Simulation summary

Q: What does r2SCAN meta-GGA give for tetragonal LiBaAgGeS₄ [I-4]?
A: The unsigned quadrupole coupling constant (QCC) of Ge is 2.04 MHz, the frequency of the uppermost Ge NQR line is 0.341 MHz, the electric field gradient Vzz at S is 13.3 ×10²¹ V/m², the EFG asymmetry (S) is 0.36, the unsigned quadrupole coupling constant (QCC) of S is 22.2 MHz and the frequency of the uppermost S NQR line is 11.4 MHz.

Task: estimate the r2SCAN+rVV10 result for tetragonal BaSr₂GaO [P4/mmm].
Answer: unsigned quadrupole coupling constant (QCC) of Sr 75.5 MHz, frequency of the uppermost Sr NQR line 12.6 MHz, electric field gradient Vzz at Ga 3.93 ×10²¹ V/m², EFG asymmetry (Ga) 0.78, unsigned quadrupole coupling constant (QCC) of Ga 16.3 MHz and frequency of the uppermost Ga NQR line 8.91 MHz

Task: estimate the r2SCAN+rVV10 result for Cs2GeTe2S [C2/m].
Answer: unsigned quadrupole coupling constant (QCC) of S 25.6 MHz and frequency of the uppermost S NQR line 13.3 MHz

Task: estimate the r2SCAN+rVV10 result for triclinic C₁₅H₁₉AuClN₃O [P-1].
Answer: unsigned quadrupole coupling constant (QCC) of Cl 30.2 MHz and frequency of the uppermost Cl NQR line 15.1 MHz

Task: estimate the r2SCAN meta-GGA result for monoclinic SrZnB₂O₅ [C2].
Answer: unsigned quadrupole coupling constant (QCC) of Zn 31.7 MHz, frequency of the uppermost Zn NQR line 9.46 MHz, electric field gradient Vzz at B 2.70 ×10²¹ V/m², EFG asymmetry (B) 0.42, unsigned quadrupole coupling constant (QCC) of B 2.65 MHz and frequency of the uppermost B NQR line 1.36 MHz

Task: estimate the r2SCAN meta-GGA result for orthorhombic MgAlVS₄ [Imma].
Answer: unsigned quadrupole coupling constant (QCC) of Al 2.65 MHz, frequency of the uppermost Al NQR line 0.763 MHz, electric field gradient Vzz at V -8.77 ×10²¹ V/m², EFG asymmetry (V) 0.27, unsigned quadrupole coupling constant (QCC) of V 11.0 MHz and frequency of the uppermost V NQR line 2.35 MHz

Task: estimate the r2SCAN+rVV10 result for orthorhombic La₃AlO [Cmcm].
Answer: unsigned quadrupole coupling constant (QCC) of O 0.235 MHz and frequency of the uppermost O NQR line 0.065 MHz

Q: What does r2SCAN meta-GGA give for Na2BrF8 [C2/m]?
A: The unsigned quadrupole coupling constant (QCC) of Br is 9.12 MHz and the frequency of the uppermost Br NQR line is 4.62 MHz.

Task: estimate the r2SCAN meta-GGA result for monoclinic Pt₃BiSbSe₂ [C2/m].
Answer: unsigned quadrupole coupling constant (QCC) of Sb 86.6 MHz, frequency of the uppermost Sb NQR line 26.0 MHz, electric field gradient Vzz at Se 3.84 ×10²¹ V/m² and EFG asymmetry (Se) 0.96

Q: What does r2SCAN meta-GGA give for Sr2HfGeO6 [P4/mmm]?
A: The unsigned quadrupole coupling constant (QCC) of Hf is 2614 MHz, the frequency of the uppermost Hf NQR line is 560 MHz, the electric field gradient Vzz at Ge is -13.4 ×10²¹ V/m², the EFG asymmetry (Ge) is 0.00, the unsigned quadrupole coupling constant (QCC) of Ge is 63.6 MHz and the frequency of the uppermost Ge NQR line is 10.6 MHz.

Task: estimate the r2SCAN meta-GGA result for Sc2Pd2In [P4/mbm].
Answer: unsigned quadrupole coupling constant (QCC) of Pd 179 MHz, frequency of the uppermost Pd NQR line 53.6 MHz, electric field gradient Vzz at In 11.2 ×10²¹ V/m², EFG asymmetry (In) 0.00, unsigned quadrupole coupling constant (QCC) of In 209 MHz and frequency of the uppermost In NQR line 34.9 MHz

Task: estimate the r2SCAN meta-GGA result for hexagonal ordered Hf₀.₅Ti₀.₅As [P-6m2].
Answer: unsigned quadrupole coupling constant (QCC) of Ti 11.7 MHz and frequency of the uppermost Ti NQR line 2.50 MHz